Computed values

| Compound | Symmetry | Case | Functional | Volume [Å³ per atom] |
|---|---|---|---|---|
| ScSb3Se4TeS | Pm, #6 | at a pressure of 3 GPa | r2SCAN+D3(BJ) | 25 |
| SiSn | P-4m2, #115 | - | MS-B86bl | 27 |
| Cs2TiClBr5 | I4mm, #107 | - | r2SCAN | 34 |
| Ti5Co4Al | P4/mmm, #123 | - | r2SCAN+rVV10 | 14 |